Computed values

Al1 Cu1 Hg2 Se4 (I-4), Mg_Cu center, in the growth that favours it most by r2SCAN+rVV10 with HSE06 band edges => midgap formation energy -0.02 eV
GaAlP2 (R3m), Ga on Al's site, in the growth that favours it most by r2SCAN with HSE06 band edges => midgap formation energy -0.01 eV
Au2 Ba1 O4 (I4_1/a), C_O center, in equilibrium with the phases into which the crystal would decompose by r2SCAN with HSE06 band edges (remark: further charges may be stable) => midgap formation energy 7.22 eV
germanium(IV) sulfide (I-42d), H_i center, in the growth that favours it most by r2SCAN with HSE06 band edges => midgap formation energy 1.39 eV